Calculated properties

[r²SCAN] Ag2Zn8Ga in C2/m: real part of the dielectric function at 633 nm = -32, ε_2 at 633 nm = 18